Simulation summary

With r²SCAN, we obtain for an O atom (bonded to 4 In at 2.11 to 2.27 Å) (the higher in coupling of 2 such) in In-Ga-Zn oxide (amorphous, 10:1:1 metal atomic ratio) (pristine, quenched model 5) (remark: such values missed their lab check; a learned potential made the glass; the sign means little, as η is near 1) a C_Q (e²qQ/h) of ¹⁷O of 3.06 MHz and an EFG asymmetry parameter η of 0.93.
With HSE06 on r2SCAN geometries, we obtain for an O atom (bonded to 1 Ga and 3 Zn at 1.88 to 2.02 Å) in Ga-Zn-O in the amorphous phase (Ga:Zn at. ratio 1:2) (pristine, quenched model 6) (remark: such values missed their lab check; a learned potential made the glass) a C_Q (e²qQ/h) of ¹⁷O of 2.15 MHz.
With HSE06 on r2SCAN geometries, we obtain for an O atom (bonded to 1 In and 2 Ga; 3.41 Å from the defect) at interstitial H (charge -1; as a hydroxyl; nearest metals Ga at 2.4 Å, Ga at 2.7 Å, Ga at 2.7 Å, In at 2.7 Å and In at 2.8 Å) in In-Ga-Zn oxide (amorphous, 1:3:2 metal atomic ratio) (remark: such values missed their lab check; a learned potential made the glass; metals trap two of the electrons, and in HSE06 such forms are almost never as stable as charge +1) a C_Q (e²qQ/h) of ¹⁷O of 4.76 MHz.
With r²SCAN, we obtain for an O atom (bonded to 3 Ga; 2.45 Å from the defect) at an O vacancy holding one H (charge +1; as H on metal; the missing O was bonded to 3 Ga; nearest metals Ga at 2.0 Å, Ga at 2.0 Å, Ga at 2.2 Å, Ga at 3.1 Å and Ga at 3.3 Å) in Ga₂O₃ in the amorphous phase (remark: such values missed their lab check; a learned potential made the glass) a C_Q (e²qQ/h) of ¹⁷O of 6.04 MHz and an EFG asymmetry parameter η of 0.20.
Calculations on an O atom (bonded to 3 Ga; 3.36 Å from the defect) at an O vacancy holding one H (charge -1; as H on metal; the missing O was bonded to 2 In and 2 Ga; nearest metals In at 1.6 Å, In at 2.1 Å, Ga at 2.2 Å, Ga at 2.3 Å and Zn at 3.4 Å) in In-Ga-Zn oxide (amorphous, 2:3:1 metal atomic ratio) with LAK on r2SCAN geometries (remark: such values missed their lab check; a learned potential made the glass; metals trap two of the electrons, and in HSE06 such forms are almost never as stable as charge +1) yield a C_Q (e²qQ/h) of ¹⁷O of 3.45 MHz.
With LAK on r2SCAN geometries, we obtain for an O atom (bonded to 3 In and 1 Zn; to 3 In and 2 Zn without the defect; 3.20 Å from the defect) at an O vacancy (charge 0; the missing O was bonded to 3 In and 2 Zn; nearest metals Zn at 1.6 Å, In at 1.9 Å, In at 2.4 Å, Zn at 2.4 Å and In at 2.7 Å) in In-Zn-O in the amorphous phase (In:Zn at. ratio 1:2) (remark: such values missed their lab check; a learned potential made the glass; includes a lasting rearrangement of the glass) a C_Q (e²qQ/h) of ¹⁷O of 1.94 MHz.
Calculations on an O atom (bonded to 2 In, 1 Ga and 1 Zn at 1.89 to 2.30 Å) in In-Ga-Zn oxide (amorphous, 2:1:3 metal atomic ratio) (pristine, quenched model 7) with HSE06 on r2SCAN geometries (remark: such values missed their lab check; a learned potential made the glass; the sign means little, as η is near 1) yield a C_Q (e²qQ/h) of ¹⁷O of 1.28 MHz.
Calculations on an O atom (bonded to 3 In; 2.74 Å from the defect) at an O vacancy (charge +2; the missing O was bonded to 2 In and 2 Ga; nearest metals Ga at 2.0 Å, Ga at 2.1 Å, In at 2.4 Å, In at 2.5 Å and Ga at 3.2 Å) in In-Ga-O in the amorphous phase (In:Ga at. ratio 1:1) with r²SCAN (remark: such values missed their lab check; a learned potential made the glass) yield a C_Q (e²qQ/h) of ¹⁷O of 4.35 MHz and an EFG asymmetry parameter η of 0.63.
With LAK on r2SCAN geometries, we obtain for an O atom (bonded to 2 In, 1 Ga and 1 Zn; 3.10 Å from the defect) at interstitial H (charge +1; as a hydroxyl; nearest metals Ga at 2.5 Å, In at 2.6 Å, In at 2.7 Å, In at 2.8 Å and In at 2.8 Å) in amorphous In-Ga-Zn oxide (In:Ga:Zn = 3:2:1) (remark: such values missed their lab check; a learned potential made the glass) a C_Q (e²qQ/h) of ¹⁷O of 2.45 MHz.
Calculations on an O atom (bonded to 3 In; 2.81 Å from the defect) at an O vacancy (charge 0; the missing O was bonded to 2 In and 1 Ga; nearest metals In at 1.6 Å, Ga at 1.7 Å, In at 2.2 Å, In at 3.1 Å and Zn at 3.5 Å) in In-Ga-Zn oxide (amorphous, 3:1:1 metal atomic ratio) with LAK on r2SCAN geometries (remark: such values missed their lab check; a learned potential made the glass) yield a C_Q (e²qQ/h) of ¹⁷O of 5.39 MHz.
With HSE06 on r2SCAN geometries, we obtain for an O atom (bonded to 2 Ga and 1 Zn at 1.81 to 1.96 Å) in Ga-Zn-O in the amorphous phase (Ga:Zn at. ratio 5:1) (pristine, quenched model 5) (remark: such values missed their lab check; a learned potential made the glass) a C_Q (e²qQ/h) of ¹⁷O of 4.96 MHz.
Calculations on an O atom (bonded to 4 In; 3.87 Å from the defect) at an O vacancy holding one H (charge +1; as H on metal; the missing O was bonded to 2 In and 2 Zn; nearest metals Zn at 1.9 Å, In at 2.2 Å, In at 2.3 Å, Zn at 2.7 Å and In at 3.8 Å) in amorphous In-Zn oxide (In:Zn = 5:1) with HSE06 on r2SCAN geometries (remark: such values missed their lab check; a learned potential made the glass) yield a C_Q (e²qQ/h) of ¹⁷O of 2.52 MHz.
With r²SCAN, we obtain for an O atom (bonded to 4 In; 3.39 Å from the defect) at an O vacancy with one H 4.0 Å away (charge -1; as H on metal; the missing O was bonded to 4 In; the metals nearest to the vacant site are In at 1.7 Å, In at 1.9 Å, In at 2.0 Å, Zn at 3.7 Å and Ga at 3.8 Å) in In-Ga-Zn oxide (amorphous, 4:1:1 metal atomic ratio) (remark: such values missed their lab check; a learned potential made the glass; metals trap two of the electrons, and in HSE06 such forms are almost never as stable as charge +1) a C_Q (e²qQ/h) of ¹⁷O of -2.61 MHz and an EFG asymmetry parameter η of 0.68.
With HSE06 on r2SCAN geometries, we obtain for an O atom (bonded to 3 In at 2.06 to 2.25 Å) in In₂O₃ in the amorphous phase (pristine, quenched model 7) (remark: such values missed their lab check; a learned potential made the glass) a C_Q (e²qQ/h) of ¹⁷O of 5.31 MHz.
With LAK on r2SCAN geometries, we obtain for an O atom (bonded to 2 In and 1 Ga; 3.63 Å from the defect) at an O vacancy holding two H (charge +2; as one H on metal and a hydroxyl; the missing O was bonded to 3 In and 1 Ga; nearest metals Ga at 2.0 Å, In at 2.1 Å, In at 2.2 Å, In at 2.4 Å and In at 3.6 Å) in In-Ga-O in the amorphous phase (In:Ga at. ratio 3:1) (remark: such values missed their lab check; a learned potential made the glass) a C_Q (e²qQ/h) of ¹⁷O of 5.37 MHz.
Calculations on an O atom (bonded to 2 Ga and 1 Zn at 1.85 to 1.96 Å) in In-Ga-Zn oxide (amorphous, 1:3:6 metal atomic ratio) (pristine, quenched model 8) with HSE06 on r2SCAN geometries (remark: such values missed their lab check; a learned potential made the glass) yield a C_Q (e²qQ/h) of ¹⁷O of 5.14 MHz.
Calculations on an O atom (bonded to 4 In at 2.21 to 2.40 Å) in In-Zn-O in the amorphous phase (In:Zn at. ratio 2:1) (pristine, quenched model 6) with r²SCAN (remark: such values missed their lab check; a learned potential made the glass) yield a C_Q (e²qQ/h) of ¹⁷O of 2.34 MHz and an EFG asymmetry parameter η of 0.55.
With r²SCAN, we obtain for an O atom (bonded to 1 In, 1 Ga and 2 Zn; 3.25 Å from the defect) at an O vacancy holding one H (charge -1; as H on metal; the missing O was bonded to 1 In, 1 Ga and 1 Zn; nearest metals Zn at 1.7 Å, Ga at 1.9 Å, In at 2.6 Å, Ga at 3.0 Å and Ga at 3.4 Å) in amorphous In-Ga-Zn oxide (In:Ga:Zn = 1:2:1) (remark: such values missed their lab check; a learned potential made the glass; it may ionize in a larger cell; metals trap two of the electrons, and in HSE06 such forms are almost never as stable as charge +1) a C_Q (e²qQ/h) of ¹⁷O of 3.10 MHz and an EFG asymmetry parameter η of 0.29.
With r²SCAN, we obtain for an O atom (bonded to 4 Zn; 3.85 Å from the defect) at an O vacancy (charge +2; the missing O was bonded to 1 Ga and 2 Zn; nearest metals Zn at 2.0 Å, Zn at 2.7 Å, Ga at 2.7 Å, Zn at 2.8 Å and Zn at 3.0 Å) in amorphous Ga-Zn oxide (Ga:Zn = 1:5) (remark: such values missed their lab check; a learned potential made the glass; includes a lasting rearrangement of the glass) a C_Q (e²qQ/h) of ¹⁷O of 2.48 MHz and an EFG asymmetry parameter η of 0.85.
With r²SCAN, we obtain for an O atom (bonded to 1 In, 1 Ga and 1 Zn at 1.88 to 2.14 Å) in In-Ga-Zn oxide (amorphous, 5:1:3 metal atomic ratio) (pristine, quenched model 5) (remark: such values missed their lab check; a learned potential made the glass) a C_Q (e²qQ/h) of ¹⁷O of 3.52 MHz and an EFG asymmetry parameter η of 0.86.
With HSE06 on r2SCAN geometries, we obtain for an O atom (bonded to 1 In and 3 Zn; 3.49 Å from the defect) at interstitial H (charge -1; as a hydroxyl; nearest metals Zn at 2.4 Å, Zn at 2.4 Å, Zn at 2.7 Å, Zn at 2.7 Å and Zn at 3.0 Å) in In-Zn-O in the amorphous phase (In:Zn at. ratio 1:5) (remark: such values missed their lab check; a learned potential made the glass; it may ionize in a larger cell; metals trap two of the electrons, and in HSE06 such forms are almost never as stable as charge +1; includes a lasting rearrangement of the glass) a C_Q (e²qQ/h) of ¹⁷O of -2.79 MHz.
With r²SCAN, we obtain for an O atom (bonded to 1 In, 1 Ga and 2 Zn; 3.69 Å from the defect) at interstitial H (charge -1; as H on metal; nearest metals Ga at 1.7 Å, Ga at 1.8 Å, Ga at 2.7 Å, Ga at 2.9 Å and Zn at 3.2 Å) in amorphous In-Ga-Zn oxide (In:Ga:Zn = 1:4:1) (remark: such values missed their lab check; a learned potential made the glass; usually not the lowest form at this charge) a C_Q (e²qQ/h) of ¹⁷O of 3.04 MHz and an EFG asymmetry parameter η of 0.69.
With LAK on r2SCAN geometries, we obtain for an O atom (bonded to 2 In and 2 Zn; 2.70 Å from the defect) at an O vacancy holding one H (charge -1; as H on metal; the missing O was bonded to 2 In and 2 Zn; nearest metals In at 1.7 Å, In at 2.1 Å, Zn at 2.3 Å, Zn at 2.3 Å and In at 3.2 Å) in In-Ga-Zn oxide (amorphous, 4:2:3 metal atomic ratio) (remark: such values missed their lab check; a learned potential made the glass; metals trap two of the electrons, and in HSE06 such forms are almost never as stable as charge +1) a C_Q (e²qQ/h) of ¹⁷O of 2.51 MHz.
Calculations on an O atom (bonded to 2 Ga and 1 Zn; 2.86 Å from the defect) at an O vacancy with one H 2.6 Å away (charge -1; as H on metal; the missing O was bonded to 2 In and 2 Zn; the metals nearest to the vacant site are In at 1.6 Å, In at 2.0 Å, Zn at 2.2 Å, Zn at 2.3 Å and Ga at 3.4 Å) in a-InGaZnO₄ at a low density of 5.24 g/cm³ with r²SCAN (remark: such values missed their lab check; a learned potential made the glass; metals trap two of the electrons, and in HSE06 such forms are almost never as stable as charge +1) yield a C_Q (e²qQ/h) of ¹⁷O of 4.52 MHz and an EFG asymmetry parameter η of 0.72.
With HSE06 on r2SCAN geometries, we obtain for an O atom (bonded to 2 Ga and 2 Zn; 3.02 Å from the defect) at an O vacancy with one H 2.4 Å away (charge -1; as H on metal; the missing O was bonded to 1 Ga and 2 Zn; the metals nearest to the vacant site are Ga at 1.4 Å, Zn at 1.6 Å, Zn at 1.7 Å, Ga at 3.3 Å and Ga at 3.4 Å) in Ga-Zn-O in the amorphous phase (Ga:Zn at. ratio 1:1) (remark: such values missed their lab check; a learned potential made the glass; metals trap two of the electrons) a C_Q (e²qQ/h) of ¹⁷O of -3.42 MHz.
Calculations on an O atom (bonded to 2 In and 2 Zn; 2.98 Å from the defect) at an O vacancy (charge +2; the missing O was bonded to 2 In and 2 Zn; nearest metals In at 2.1 Å, In at 2.2 Å, Zn at 2.4 Å, Zn at 2.7 Å and Zn at 3.3 Å) in In-Zn-O in the amorphous phase (In:Zn at. ratio 1:1) with HSE06 on r2SCAN geometries (remark: such values missed their lab check; a learned potential made the glass) yield a C_Q (e²qQ/h) of ¹⁷O of 2.26 MHz.
Calculations on an O atom (bonded to 3 In; 3.72 Å from the defect) at interstitial H (charge -1; as H on metal; nearest metals Ga at 1.5 Å, In at 2.5 Å, Ga at 2.6 Å, Ga at 3.1 Å and In at 3.4 Å) in amorphous In-Ga oxide (In:Ga = 2:1) with r²SCAN (remark: such values missed their lab check; a learned potential made the glass; usually not the lowest form at this charge; includes a lasting rearrangement of the glass) yield a C_Q (e²qQ/h) of ¹⁷O of 5.13 MHz and an EFG asymmetry parameter η of 0.32.
Calculations on an O atom (bonded to 1 In and 2 Ga at 1.84 to 2.32 Å) in In-Ga-O in the amorphous phase (In:Ga at. ratio 1:2) (pristine, quenched model 3) with HSE06 on r2SCAN geometries (remark: such values missed their lab check; a learned potential made the glass) yield a C_Q (e²qQ/h) of ¹⁷O of 5.16 MHz.
With r²SCAN, we obtain for an O atom (bonded to 1 In, 1 Ga and 1 Zn at 1.88 to 2.03 Å) in In-Ga-Zn oxide (amorphous, 2:1:2 metal atomic ratio) (pristine, quenched model 6) (remark: such values missed their lab check; a learned potential made the glass) a C_Q (e²qQ/h) of ¹⁷O of 6.26 MHz and an EFG asymmetry parameter η of 0.47.
Calculations on an O atom (bonded to 2 Ga and 1 Zn; 3.79 Å from the defect) at interstitial H (charge -1; as a hydroxyl; nearest metals Ga at 2.4 Å, Ga at 2.6 Å, Ga at 2.9 Å, Zn at 3.0 Å and Ga at 3.1 Å) in amorphous Ga-Zn oxide (Ga:Zn = 2:1) with LAK on r2SCAN geometries (remark: such values missed their lab check; a learned potential made the glass; metals trap two of the electrons) yield a C_Q (e²qQ/h) of ¹⁷O of 4.94 MHz.
Calculations on an O atom (bonded to 1 In and 2 Ga; 3.10 Å from the defect) at an O vacancy (charge 0; the missing O was bonded to 3 Ga; nearest metals Ga at 1.7 Å, Ga at 2.2 Å, Ga at 2.2 Å, Ga at 3.4 Å and Ga at 3.5 Å) in amorphous In-Ga oxide (In:Ga = 1:5) with HSE06 on r2SCAN geometries (remark: such values missed their lab check; a learned potential made the glass; includes a lasting rearrangement of the glass) yield a C_Q (e²qQ/h) of ¹⁷O of 3.65 MHz.